Computed values

ordered BaAl2Si1.5Ge0.5 [#115], neutral V(Si) center (5-fold site), 30-atom supercell, referenced to the pure elements | PET-MAD-S 1.6 (machine-learned potential) | formation enthalpy 1.91 eV